First-principles data

Crystal  Theory  Remark  Thermochemical threshold energy at 0 K [eV]
the gas-phase ion-pair formation e⁻ + Co(CO)2(NO)(NH3) → Co(CO)2(NH3)⁺ + NO⁻ + e⁻  ωB97M-V//ωB97X-D3(BJ)  not checked against measurements; spin-contaminated  7.26
gas-phase dissociative ionization e⁻ + GeMe2F → GeMe2⁺ + F + 2 e⁻  B2GP-PLYP-D3(BJ)//ωB97X-D3(BJ)  not checked against measurements  12.18
gas-phase ion-pair formation e⁻ + WF5(NHMe) → WF5⁻ + NHMe⁺ (rearranged) + e⁻  B2GP-PLYP-D3(BJ)//ωB97X-D3(BJ)  not checked against measurements  7.11
ionizing collision of an electron with a free WOCl molecule producing WCl + O⁺ + 2e  r2SCAN-D4//ωB97X-D3(BJ)  not checked against measurements  21.35